Calculated properties

According to r2SCAN, orthorhombic Li-Rh-Al compound LiRhAl2 (111) in Cmme has a work function φ of 3.1 eV. According to HSE06, monoclinic Rb2CeO3 (rubidium cerium oxide) in C2/m has a calculated minimum direct energy gap of 4.03 eV and a calculated band gap in the presence of spin-orbit coupling of 3.89 eV. According to r2SCAN+U (on a learned potential's structures, which DFT didn't relax again where its forces were small, with any size correction from that potential's own relaxations), triclinic Sr18Co12O35 (strontium cobalt oxide) in P1 (remark: here with no correction for the supercell's size) has an O vacancy migration barrier along the lowest-energy path of 0.44 eV. At the r2SCAN level, cubic Ni-Ga-Al compound Ni2GaAl (110) in Fm-3m (slab: large) shows a H adsorption energy (r2SCAN) of -0.43 eV, a *CH3 adsorption energy ΔE from r2SCAN of 0.80 eV and an atomic hydrogen adsorption energy minus CH3 adsorption energy from the r²SCAN meta-GGA of -1.23 eV. According to r2SCAN+U+rVV10, orthorhombic Cu2Sc2O5 (copper scandium oxide) in Pna21 has a calculated density of 4.93 g cm⁻³ and an energy above the convex hull of competing phases of 27 meV/atom. At the r2SCAN level, monoclinic CaSn(PO4)2 (101) in C2/m shows an ionization potential (IP) of 7.6 eV. At the HSE06 level, rhombohedral BaTh(BO3)2 in R-3 shows a calculated minimum direct energy gap of 6.13 eV. According to the Bethe-Salpeter equation (on r2SCAN's bands), orthorhombic SrHfO3 (strontium hafnium oxide) in Pnma (gap: HSE06) has a lowest singlet exciton binding energy from the Bethe–Salpeter equation of 0.541 eV, an E(first bright exciton) − E(S1) of 69 meV, an offset above S1 of the lowest singlet exciton that is not optically dark of 69 meV, a first bright exciton's total oscillator strength of 0.81 per nm³, a lowest bright exciton oscillator strength for optimally polarised light of 2.4 per nm³ and an E(S1) − E(T1) of 23.0 meV.